First-principles data

At the WC level, β-CuCNS (R3m) (-2% (10-10) biaxial strain) shows an energy relative to the unstrained cell of 5.704 meV/atom and a mean in-plane stress, positive in tension of -2.677 GPa.

According to PET-OMat-S+D3(BJ) (machine-learned potential), Bi2Se (P-3m1) (sheared by +2.25% between the [11-20] and [1-100] axes) has an energy relative to the unstrained cell of 0.744 meV/atom and a shear stress of 0.356 GPa.

According to r2SCAN meta-GGA, Cd3SSe2 (P3m1) (+3.6% uniaxial deformation along [0001], cell otherwise fixed) has an energy relative to the unstrained cell of 8.601 meV/atom and a uniaxial stress, positive in tension of 2.988 GPa.

At the r2SCAN meta-GGA level, stannite Cu2CdSiTe4 (I-42m) (-4.5% (100) biaxial strain) shows an energy relative to the unstrained cell of 25.59 meV/atom and a mean in-plane stress, positive in tension of -3.332 GPa.